| Compound | System | Functional | Remark | Result |
|---|---|---|---|---|
| dissociation of adsorbed CH3CH2CH2 into CH3CHCH2* and H* on Si-terminated TaSi2(10-12) | - | harmonic transition-state theory on rev-vdW-DF2 | this method missed its lab check on barriers | log10 of the forward rate constant in s⁻¹ (200 °C) 2.4; log10 of the forward rate constant in s⁻¹ (300 °C) 4.2; log10 of the forward rate constant in s⁻¹ (400 °C) 5.5; log10 of the backward rate constant in s⁻¹ (300 °C, per site at unit coverages) 6.4 |
| reaction Ru(CH2CHCHCH2)(PhEt)* → Ru(PhEt)* + CH2CHCHCH2* on Ru(0001) precovered with 10.1 H per nm² | 1.59 nm² cell, PhEt: ethylbenzene | harmonic transition-state theory on RPBE//rev-vdW-DF2 | the barrier may be far too high, as the path may not begin at the reactant's lowest pose; the search may have missed a lower arrangement of the layer; the saddle is mainly another motion than the bond's breaking; may be too fast, as any rise to the separated fragments isn't counted | log10 of the forward rate constant in s⁻¹ (200 °C) -2.7; log10 of the forward rate constant in s⁻¹ (300 °C) 0.3; log10 of the forward rate constant in s⁻¹ (400 °C) 2.4; log10 of the reaction probability per collision from the gas (300 °C, if the layer doesn't block it) -18.3 |
| reaction Ta((CH3)3CN)(NH2)* → Ta((CH3)3CN)(NH)* + H* on N-terminated ε-TaN(10-11) | - | harmonic transition-state theory on optB88-vdW//rev-vdW-DF2 | the same calculation in rev-vdW-DF2 missed its lab check on barriers; the barrier may be too low, as DFT didn't follow the whole path | log10 of the forward rate constant in s⁻¹ (200 °C) 1.5; log10 of the forward rate constant in s⁻¹ (300 °C) 3.5; log10 of the forward rate constant in s⁻¹ (400 °C) 5.0; log10 of the backward rate constant in s⁻¹ (300 °C, per site at unit coverages) -3.2 |
| the reaction MoOCl* → MoO* + Cl* on Mo(110) | - | harmonic transition-state theory on r²SCAN+rVV10//rev-vdW-DF2 | the same calculation in rev-vdW-DF2 missed its lab check on barriers | log10 of the forward rate constant in s⁻¹ (200 °C) 8.5; log10 of the forward rate constant in s⁻¹ (300 °C) 9.2; log10 of the forward rate constant in s⁻¹ (400 °C) 9.7; log10 of the backward rate constant in s⁻¹ (300 °C, per site at unit coverages) 10.3 |
| SiFCH3* → CH3* + SiF* on Si-terminated PtSi(011) (lattice parameters b < a < c) | - | harmonic transition-state theory on RPBE//rev-vdW-DF2 | - | log10 of the forward rate constant in s⁻¹ (200 °C) -1.3; log10 of the forward rate constant in s⁻¹ (300 °C) 1.1; log10 of the forward rate constant in s⁻¹ (400 °C) 2.8; log10 of the backward rate constant in s⁻¹ (300 °C, per site at unit coverages) -1.3 |
| surface reaction BF* + H* → HF* + B* on the Rh(111) surface | - | harmonic transition-state theory on optB88-vdW//rev-vdW-DF2 | the same calculation in rev-vdW-DF2 missed its lab check on barriers | log10 of the forward rate constant in s⁻¹ (200 °C, per site at unit coverages) -13.1; log10 of the forward rate constant in s⁻¹ (300 °C, per site at unit coverages) -8.4; log10 of the forward rate constant in s⁻¹ (400 °C, per site at unit coverages) -5.2; log10 of the backward rate constant in s⁻¹ (300 °C, per site at unit coverages) 9.6 |
| reaction Ti(N(CH3)2)* → Ti* + N(CH3)2* on Al-terminated γ-TiAl(110) | - | harmonic transition-state theory on RPBE//rev-vdW-DF2 | may include the slab's own magnetism | log10 of the forward rate constant in s⁻¹ (200 °C) 2.1; log10 of the forward rate constant in s⁻¹ (300 °C) 3.9; log10 of the forward rate constant in s⁻¹ (400 °C) 5.2; log10 of the backward rate constant in s⁻¹ (300 °C, per site at unit coverages) 9.8 |
| splitting of surface-bound H2O into surface-bound OH and H on the Al/Ni-terminated (110) face of NiAl already carrying 10.7 adsorbed oxygen atoms per square nanometer | cell cross-section 0.94 nm^2 | harmonic transition-state theory on optB88-vdW//rev-vdW-DF2 | the same calculation in rev-vdW-DF2 missed its lab check on clean surfaces' barriers; the surface itself rearranges; the barrier may be too high, as the path starts above the reactants' lowest state | log10 of the forward rate constant in s⁻¹ (200 °C) 2.5; log10 of the forward rate constant in s⁻¹ (300 °C) 4.3; log10 of the forward rate constant in s⁻¹ (400 °C) 5.6 |
| reaction Al(hfac)Cl2* → AlCl2* + hfac* on Al-terminated θ-CuAl2(001) | hfac: hexafluoroacetylacetonate | harmonic transition-state theory on RPBE//rev-vdW-DF2 | DFT didn't follow the whole path | log10 of the forward rate constant in s⁻¹ (200 °C) 6.4; log10 of the forward rate constant in s⁻¹ (300 °C) 7.7; log10 of the forward rate constant in s⁻¹ (400 °C) 8.6; log10 of the reaction probability per collision from the gas (300 °C) -4.7 |
| the reaction Si(CH3)3(OC(CH3)(CHC(CH3)(O)))* → acac* + Si(CH3)3* on Ir(111) | acac: acetylacetonate | harmonic transition-state theory on r²SCAN+rVV10//rev-vdW-DF2 | the same calculation in rev-vdW-DF2 missed its lab check on barriers | log10 of the forward rate constant in s⁻¹ (200 °C) -1.7; log10 of the forward rate constant in s⁻¹ (300 °C) 0.8; log10 of the forward rate constant in s⁻¹ (400 °C) 2.6; log10 of the backward rate constant in s⁻¹ (300 °C, per site at unit coverages) -0.1; log10 of the reaction probability per collision from the gas (300 °C) 0.0 |
| H loss from cyclic CH2CH2CH2CH2CH2* to cyclic CH2CH2CH2CH2CH* and adsorbed H on Si-terminated NbSi2(10-12) | - | harmonic transition-state theory on RPBE//rev-vdW-DF2 | the reactant is unbound in this method, so this means little | log10 of the forward rate constant in s⁻¹ (200 °C) -3.4; log10 of the forward rate constant in s⁻¹ (300 °C) -0.8; log10 of the forward rate constant in s⁻¹ (400 °C) 1.0 |
| Si2Cl6* → 2 SiCl3* on Si-terminated Mo3Si(110) | - | harmonic transition-state theory on r²SCAN+rVV10//rev-vdW-DF2 | the same calculation in rev-vdW-DF2 missed its lab check on barriers; only an estimate, as no saddle converged | log10 of the forward rate constant in s⁻¹ (200 °C) 7.5; log10 of the forward rate constant in s⁻¹ (300 °C) 8.5; log10 of the forward rate constant in s⁻¹ (400 °C) 9.2; log10 of the backward rate constant in s⁻¹ (300 °C, per site at unit coverages) -8.0; log10 of the reaction probability per collision from the gas (300 °C) -3.0 |
| NH3* + O* -> NH2* + OH* step on the Si-terminated tetragonal MoSi2(112) slab | - | harmonic transition-state theory on RPBE//rev-vdW-DF2 | the surface itself rearranges; the barrier may be too low, as DFT didn't follow the whole path; a lower minimum lies just before the saddle | log10 of the forward rate constant in s⁻¹ (200 °C, per site at unit coverages) 10.3; log10 of the forward rate constant in s⁻¹ (300 °C, per site at unit coverages) 10.5; log10 of the forward rate constant in s⁻¹ (400 °C, per site at unit coverages) 10.7 |
| the reaction Ti(Cp)* → Ti(cyclo[CCHCHCHCH])* + H* on Si-terminated C49-TiSi2(021) (axes a < c < b) | - | harmonic transition-state theory on optB88-vdW//rev-vdW-DF2 | the same calculation in rev-vdW-DF2 missed its lab check on barriers | log10 of the forward rate constant in s⁻¹ (200 °C) -8.5; log10 of the forward rate constant in s⁻¹ (300 °C) -4.8; log10 of the forward rate constant in s⁻¹ (400 °C) -2.2; log10 of the backward rate constant in s⁻¹ (300 °C, per site at unit coverages) -1.7 |
| C2H6 fragmentation from the adsorbed state to give 2 CH3* on Si-terminated, (210)-oriented HfSi (cell edges b < c < a) | - | harmonic transition-state theory on r²SCAN+rVV10//rev-vdW-DF2 | the same calculation in rev-vdW-DF2 missed its lab check on barriers | log10 of the forward rate constant in s⁻¹ (200 °C) -15.5; log10 of the forward rate constant in s⁻¹ (300 °C) -10.7; log10 of the forward rate constant in s⁻¹ (400 °C) -7.3; log10 of the backward rate constant in s⁻¹ (300 °C, per site at unit coverages) -4.3; log10 of the reaction probability per collision from the gas (300 °C) -21.6 |
| Si2H6* → SiH3SiH2* + H* on Si-terminated CoSi2(111) with 16.1 Si/nm² preadsorbed | cell cross-section 1.12 nm^2 | harmonic transition-state theory on rev-vdW-DF2 | this method missed its lab check on clean surfaces' barriers | log10 of the forward rate constant in s⁻¹ (200 °C) 7.0; log10 of the forward rate constant in s⁻¹ (300 °C) 7.9; log10 of the forward rate constant in s⁻¹ (400 °C) 8.5; log10 of the backward rate constant in s⁻¹ (300 °C, per site at unit coverages) 0.6; log10 of the reaction probability per collision from the gas (300 °C) -4.4 |
| SiI3CH2CHCH2* → CH2CHCH2* + SiI3* on Si-terminated IrSi(011) (lattice parameters b < a < c) | - | harmonic transition-state theory on RPBE//rev-vdW-DF2 | the reactant is unbound in this method, so this means little | log10 of the forward rate constant in s⁻¹ (200 °C) 6.4; log10 of the forward rate constant in s⁻¹ (300 °C) 7.7; log10 of the forward rate constant in s⁻¹ (400 °C) 8.7 |
| CH3N(C)CH3* dissociation into N(CH3)2* and C* on the Al/Rh-terminated RhAl(110) surface | - | harmonic transition-state theory on RPBE//rev-vdW-DF2 | - | log10 of the forward rate constant in s⁻¹ (200 °C) -7.8; log10 of the forward rate constant in s⁻¹ (300 °C) -4.3; log10 of the forward rate constant in s⁻¹ (400 °C) -1.8; log10 of the backward rate constant in s⁻¹ (300 °C, per site at unit coverages) 13.1 |
| formation of surface-bound AlCl2 and acac fragments from Al(acac)Cl2 adsorbed on the Al/Sc-terminated (111) facet of Al3Sc | acac: acetylacetonate | harmonic transition-state theory on rev-vdW-DF2 | this method missed its lab check on barriers | log10 of the forward rate constant in s⁻¹ (200 °C) 6.7; log10 of the forward rate constant in s⁻¹ (300 °C) 8.0; log10 of the forward rate constant in s⁻¹ (400 °C) 8.9; log10 of the backward rate constant in s⁻¹ (300 °C, per site at unit coverages) 9.8; log10 of the reaction probability per collision from the gas (300 °C) 0.0 |
| surface reaction Co(CO)3(NO)_ads → Co(CO)3_ads + NO_ads at the Al/Co-terminated (110) surface of CoAl | - | harmonic transition-state theory on RPBE//rev-vdW-DF2 | the program warned about an electronic state; no saddle was found on the path | log10 of the forward rate constant in s⁻¹ (200 °C) 12.4; log10 of the forward rate constant in s⁻¹ (300 °C) 12.6; log10 of the forward rate constant in s⁻¹ (400 °C) 12.8; log10 of the backward rate constant in s⁻¹ (300 °C, per site at unit coverages) 3.2; log10 of the reaction probability per collision from the gas (300 °C) 0.0 |
| SiHN(CH3)2* dissociation to SiN(CH3)2* + H* on Si-terminated RhSi(011), a MnP-type structure indexed with b < a < c | - | harmonic transition-state theory on r²SCAN+rVV10//rev-vdW-DF2 | the same calculation in rev-vdW-DF2 missed its lab check on barriers | log10 of the forward rate constant in s⁻¹ (200 °C) 6.2; log10 of the forward rate constant in s⁻¹ (300 °C) 7.6; log10 of the forward rate constant in s⁻¹ (400 °C) 8.6; log10 of the backward rate constant in s⁻¹ (300 °C, per site at unit coverages) 11.4 |
| dissociation of adsorbed CH2N into HCN* and H* on Al-terminated Al3Ti(110) | - | harmonic transition-state theory on rev-vdW-DF2 | this method missed its lab check on barriers | log10 of the forward rate constant in s⁻¹ (200 °C) 2.1; log10 of the forward rate constant in s⁻¹ (300 °C) 4.0; log10 of the forward rate constant in s⁻¹ (400 °C) 5.3; log10 of the backward rate constant in s⁻¹ (300 °C, per site at unit coverages) 8.5 |
| the reaction Hf(NH3)Br4* → Hf(NH3)Br3* + Br* on Hf/N-terminated HfN(100) | - | harmonic transition-state theory on rev-vdW-DF2 | this method missed its lab check on barriers; the program warned about an electronic state | log10 of the forward rate constant in s⁻¹ (200 °C) 4.9; log10 of the forward rate constant in s⁻¹ (300 °C) 6.3; log10 of the forward rate constant in s⁻¹ (400 °C) 7.3; log10 of the backward rate constant in s⁻¹ (300 °C, per site at unit coverages) 10.7 |
| surface reaction HI* + Cl* → HCl* + I* on the W(110) surface | - | harmonic transition-state theory on rev-vdW-DF2 | this method missed its lab check on barriers | log10 of the forward rate constant in s⁻¹ (200 °C, per site at unit coverages) 10.8; log10 of the forward rate constant in s⁻¹ (300 °C, per site at unit coverages) 11.1; log10 of the forward rate constant in s⁻¹ (400 °C, per site at unit coverages) 11.4; log10 of the backward rate constant in s⁻¹ (300 °C, per site at unit coverages) 10.1 |
| surface dissociation step CH3CH(CH2)CH3* + * → CH3CH(CH2)CH2* + H* on Al/Ir-terminated IrAl(110) | - | harmonic transition-state theory on rev-vdW-DF2 | this method missed its lab check on barriers | log10 of the forward rate constant in s⁻¹ (200 °C) 8.1; log10 of the forward rate constant in s⁻¹ (300 °C) 8.8; log10 of the forward rate constant in s⁻¹ (400 °C) 9.4; log10 of the backward rate constant in s⁻¹ (300 °C, per site at unit coverages) 5.8 |
| the reaction NO* → N* + O* on Ni/Si-terminated NiSi(010) (axes b < a < c) | - | harmonic transition-state theory on RPBE//rev-vdW-DF2 | - | log10 of the forward rate constant in s⁻¹ (200 °C) 11.4; log10 of the forward rate constant in s⁻¹ (300 °C) 11.7; log10 of the forward rate constant in s⁻¹ (400 °C) 12.0; log10 of the backward rate constant in s⁻¹ (300 °C, per site at unit coverages) -14.1 |
| dissociation step *CHCHCCHCHC → *CHCCHCHC + *CH on the (0001) facet of Co | - | harmonic transition-state theory on optB88-vdW//rev-vdW-DF2 | the same calculation in rev-vdW-DF2 missed its lab check on barriers | log10 of the forward rate constant in s⁻¹ (200 °C) 3.7; log10 of the forward rate constant in s⁻¹ (300 °C) 5.4; log10 of the forward rate constant in s⁻¹ (400 °C) 6.6; log10 of the backward rate constant in s⁻¹ (300 °C, per site at unit coverages) 2.5 |
| elementary step MoO2(NH2)Br2* + H* → MoO2(NH2)Br* + HBr* on β-Mo2N(001) with mixed Mo/N termination | - | harmonic transition-state theory on optB88-vdW//rev-vdW-DF2 | the same calculation in rev-vdW-DF2 missed its lab check on barriers; a much lower path may exist; only an estimate, as no saddle converged | log10 of the forward rate constant in s⁻¹ (200 °C, per site at unit coverages) -7.9; log10 of the forward rate constant in s⁻¹ (300 °C, per site at unit coverages) -4.5; log10 of the forward rate constant in s⁻¹ (400 °C, per site at unit coverages) -2.1; log10 of the backward rate constant in s⁻¹ (300 °C, per site at unit coverages) 3.0 |
| surface decomposition of WOF4* to WF4* + O* on the Si termination of tetragonal-phase WSi2(112) | - | harmonic transition-state theory on optB88-vdW//rev-vdW-DF2 | the same calculation in rev-vdW-DF2 missed its lab check on barriers; a lower path, on which other bonds change too, may exist; only an estimate, as no saddle converged | log10 of the forward rate constant in s⁻¹ (200 °C) -2.7; log10 of the forward rate constant in s⁻¹ (300 °C) -0.2; log10 of the forward rate constant in s⁻¹ (400 °C) 1.6; log10 of the reaction probability per collision from the gas (300 °C) -10.7 |
| reaction Co(CH3CH(CH3)NCHCNCH(CH3)CH3)(iPr-dad)* → Co(iPr-dad)* + CH3CH(CH3)NCHCNCH(CH3)CH3* on Co/Si-terminated CoSi(100) | iPr-dad: 1,4-diisopropyl-1,4-diazabutadiene | harmonic transition-state theory on optB88-vdW//rev-vdW-DF2 | the same calculation in rev-vdW-DF2 missed its lab check on barriers; the saddle has no imaginary mode on a rigid slab; close to its periodic image, so may depend on the cell's size; the barrier may be too low, as DFT didn't follow the whole path | log10 of the forward rate constant in s⁻¹ (200 °C) 4.6; log10 of the forward rate constant in s⁻¹ (300 °C) 6.1; log10 of the forward rate constant in s⁻¹ (400 °C) 7.1; log10 of the backward rate constant in s⁻¹ (300 °C, per site at unit coverages) 0.9 |
| the reaction SiCl3CH2CHCH2* → CH2CHCH2* + SiCl3* on Si-terminated NiSi2(111) | - | harmonic transition-state theory on r²SCAN+rVV10//rev-vdW-DF2 | the same calculation in rev-vdW-DF2 missed its lab check on barriers | log10 of the forward rate constant in s⁻¹ (200 °C) -2.2; log10 of the forward rate constant in s⁻¹ (300 °C) 0.6; log10 of the forward rate constant in s⁻¹ (400 °C) 2.6; log10 of the backward rate constant in s⁻¹ (300 °C, per site at unit coverages) -3.1; log10 of the reaction probability per collision from the gas (300 °C) -7.5 |
| CH2CHCH* → C2H2* + CH2* on Ni-terminated δ-Ni2Si(100) (b < a < c) | - | harmonic transition-state theory on optB88-vdW//rev-vdW-DF2 | the same calculation in rev-vdW-DF2 missed its lab check on barriers; the surface itself rearranges | log10 of the forward rate constant in s⁻¹ (200 °C) 0.1; log10 of the forward rate constant in s⁻¹ (300 °C) 2.3; log10 of the forward rate constant in s⁻¹ (400 °C) 3.8; log10 of the backward rate constant in s⁻¹ (300 °C, per site at unit coverages) 7.0 |